Simulation summary

antipolar orthorhombic (Pbca) HfO2 with Be on 3.12% of the cation sites and compensating vacancies on 1.56% of the O sites, clamped to the polar phase's (111) plane at -2% biaxial strain, in its own lowest orientation, one quasi-random Hf31BeO63 cell by r2SCAN+rVV10 → mean Bader charge of Be 1.76 e, mean Bader charge of Hf 2.72 e, mean Bader charge of O -1.37 e
tetragonal (P42/nmc) ZrO2 with Be on 3.12% of the cation sites and compensating vacancies on 1.56% of the O sites, clamped to the polar phase's (111) plane at +2% biaxial strain, in its own lowest orientation, one quasi-random Zr31BeO63 cell by r2SCAN+rVV10 (remark: the tetragonal cell is distorted, and is tetragonal only on average) → mean Bader charge of Be 1.76 e
beryllium-doped wurtzite ZnO (25% of cation sites), (0001) growth plane, +2% biaxial strain, disorder represented by a single quasi-random Zn₃₆Be₁₂O₄₈ supercell by r2SCAN+rVV10 → mean Bader charge of Be 1.76 e